Calculated properties

Compound & Symmetry & Case & Method & Remark & Result \\
\hline
MnFeCoNi & Pmm2 & - & MACE-MPA-0 (machine-learned potential) & not the ground state; without LO-TO splitting & highest phonon wavenumber at q = 0 (without LO–TO splitting) 237 cm^-1 \\
HgB$_2$TiO$_6$ & R$\bar{3}$ & +1.5% (0001) biaxial strain & PBEsol & - & ΔE vs. the undeformed cell 4.058 meV/atom; mean in-plane stress σ$_∥$ (positive = tensile) 4.410 GPa \\
Cd$_4$SnS$_3$Te$_2$ & I4mm & lattice parameters set to Pb$_4$SnS$_3$Te$_2$ values & r²SCAN & - & electronic DOS in a window of about ±0.2 eV centered on the Fermi energy 0.100 states/eV per atom \\
ScAlPAs & Cc & - & PBEsol & - & ΔE$_f$ -0.63 eV atom⁻¹ \\